Calculations on Ti4N5 in I4/m (slab: large) with r²SCAN (remark: −1.32 eV on another face) yield an Ead of Cl using r²SCAN of -0.99 eV.
Calculations on the (001) surface of Cr2Al in I4/mmm (slab: large) with r²SCAN yield an Ead of Cl using r²SCAN of -2.09 eV, an OH adsorption energy (r2SCAN) of -1.24 eV and an E_ads(Cl) − E_ads(OH) (r²SCAN) of -0.86 eV.